With r²SCAN+rVV10, we obtain for Ag3ThI2Br6 (space group C2/m) a mean energy of the filled iodine 5p states measured from the Fermi level of -1.79 eV, an occupation n_4p per Br atom of 5.3 and a mean energy of the filled bromine 4p states measured from the Fermi level of -2.58 eV.
With hybrid DFT (HSE06), we obtain for Li<sub>2</sub>PbCdO<sub>4</sub> (space group I-42m) a calculated energy band gap of 2.05 eV.
With r²SCAN+rVV10, we obtain for KNpH2F8 (space group P-1) a d<sub>NN</sub>(H–F) of 0.96 Å, a d<sub>NN</sub>(Np–F) of 2.04 Å and a d<sub>NN</sub>(K–F) of 2.65 Å.
Calculations on Ba<sub>2</sub>MgAu<sub>4</sub>Ge<sub>3</sub> (space group P-4m2) with DFT (r2SCAN) yield a bulk modulus B of 68 GPa.